DFT results

HfV8Mo2W [P3m1] | LDA (remark: doubtful: it includes the strain energy of another functional's geometry) | mixing energy relative to HfV8W3 and HfV8Mo3 in the P3m1 structure: -0.831 meV/atom